| Compound | Symmetry | System | Method | Quadrupole coupling eQVzz/h of ⁶⁹Ga [MHz] | Net spin on the atom (in its Voronoi cell) [electrons] |
|---|---|---|---|---|---|
| wurtzite GaN | P63mc | Fe on Ga's site next to interstitial Be, charge +1, spin 2, about Cs symmetry, nucleus: Ga with 4 N at 1.88 to 2.02 Å and 1 Be at 2.27 Å, 3.6 Å from the atom with the most spin, mean of 2 alike | PBEsol on HSE06 geometries | 34.7 | 0.007 |
| beta-gallium oxide | - | nearest-neighbor Li_{Ga}–Hf_{Ga} pair, charge 0, spin 1/2, on the Ga site with 6 O at a mean 2.00 Å and the Ga site with 6 O at a mean 2.00 Å, about C1 symmetry, nucleus: Ga with 4 O at 1.80 to 1.88 Å, 3.3 Å from the atom with the most spin | DD-PBE0 on HSE06 geometries | 20.1 | -0.002 |